NaBaSbO3 in P63
functional: DFT-PBE
density: 4.46 g/cm³
energy above competing phases: 78 meV/atom
cohesive energy: 4.37 eV/atom

Ni6GaGe in P-6m2
functional: r2SCAN+rVV10
density: 9.40 g/cm³
energy above competing phases: 26 meV/atom
cohesive energy: 4.82 eV/atom
states at Fermi level: 0.84 per eV per atom